Simulation summary

Q: What does r2SCAN+rVV10 give for Mg in place of Al paired with O in place of N at the 180° domain wall on (21-30) in wurtzite AlN (an IDB* with a kink every 2½ cells, whose step moves those kinks, charge 0, defect at (0.333, 0.667, 0) and (-0.333, 0.333, 0) of the non-polar parent's cell, one defect per 82 Å² of wall)?
A: The shortest bond of O (in its preferred domain) is 1.88 Å and the Bader charge of O (in its preferred domain) is -1.79 e.